At the PBEsol ΔSCF on r2SCAN+rVV10 geometries level, a Fe atom (in C4FeO4; bonded to 4 C, and to O of the surface) of the adsorbed product of the step Fe(CO)5 → Fe(CO)4* + CO on α-cristobalite SiO2(101) with 4.9 single silanols per nm² (coverage 0.61 per nm²) (remark: not checked against measurements; the product may have lower forms; less sure, as electrons probably drifted into a level that the hole pulls down; less sure for a transition metal in a compound) shows a core-level Fe 2p3/2 binding-energy shift (relative to Fe bonded to 5 C in gaseous Fe(CO)5) of -1.49 eV.
According to PBEsol ΔSCF on r2SCAN+rVV10 geometries, a Fe atom (in C4FeO4; bonded to 4 C, and to N of the surface) of the adsorbed product of the step Fe(CO)5 → Fe(CO)4* + CO on β-Si₃N₄(0001) slab terminated by 6.0 NH₂ and 6.0 NH per square nanometer of surface (adsorbed at a surface density of 0.67 × 10¹⁴ per cm²) (remark: not checked against measurements; the product may have lower forms; less sure, as electrons probably drifted into a level that the hole pulls down; less sure for a transition metal in a compound) has a core-level Fe 2p3/2 binding-energy shift (relative to Fe bonded to 5 C in gaseous Fe(CO)5) of -3.06 eV.